{"compound": "AuCuSn2", "space_group": "P-3m1", "method": "PBEsol", "remark": "without LO-TO splitting", "highest Γ-point phonon frequency [1/cm]": 213}
{"compound": "Ta2WMoC4", "space_group": "Amm2", "system": "neutral Ta vacancy defect (site 1 of 2), relative to the pure elements, supercell of 24 atoms", "method": "MACE-MPA-0 (machine-learned potential)", "ΔEf [eV]": 4.27}
{"compound": "ScInN2", "space_group": "R-3m", "system": "(11-20) surface, 6.6 Å film", "method": "HSEsol", "calculated smallest valence-to-conduction band gap at the same k-point [eV]": 1.254}
{"compound": "SnGe4Si", "space_group": "P3m1", "system": "neutral Cu interstitial, cell size N_atoms = 54", "method": "PBE", "greatest distance moved by any host atom [Å]": 0.082}